Boltzmann equation in r2SCAN predicts that rhombohedral tristrontium tungstate in R-3c (temperature: 300) has a direction-averaged lattice contribution to the thermal conductivity at 300 K from Boltzmann transport theory at the r2SCAN level of 4.12 W m⁻¹ K⁻¹, a lowest directional κ_L at 300 K (r2SCAN, phonon BTE) of 3.85 W m⁻¹ K⁻¹, a r2SCAN Boltzmann-transport lattice thermal conductivity anisotropy (highest/lowest direction) at 300 K of 1.11, an average relative linewidth ⟨Γ/ω⟩ at 300 K from the r2SCAN phonon Boltzmann equation of 2.28 % and a Wigner coherence term as a fraction of the total lattice thermal conductivity at 300 K (r2SCAN, Boltzmann transport) of 9.42 %.
DFT (r2SCAN) gives orthorhombic Sr3SnS in Pnma a mean atomic volume of 35.6 Å³ per atom.
r2SCAN+rVV10 predicts that a (001)-oriented monoclinic HgMo3Se6 surface in C2/m has a VBM depth below vacuum of 5.27 eV.
DFT (PBEsol) predicts that hexagonal La4Al3 in P6/mmm has a ΔH_f of -0.28 eV atom⁻¹.
DFT (r2SCAN) gives a (110)-oriented tetragonal LaY2Si6N11 surface in P4bm an E_surf of 2.22 J m⁻².
DFT (r2SCAN) predicts that rhombohedral Ti2Be2C3 in R-3m has a volumetric mass density of 4.08 g/cm³, an energy above the convex hull of competing phases of 8 meV atom⁻¹, a cohesive energy E_c of 6.35 eV atom⁻¹ and a density of states at the Fermi level of 0.11 per eV per atom.
r2SCAN+rVV10 gives cubic LiSb2Se4 in Fd-3m a ΔH_f of -0.46 eV atom⁻¹.
DFT (PBEsol) predicts that TiNbRu2 in P4/mmm has a volumetric mass density of 9.65 g/cm³, an energy above the convex hull of competing phases of 26 meV atom⁻¹ and a density of states at the Fermi level of 0.78 per eV per atom.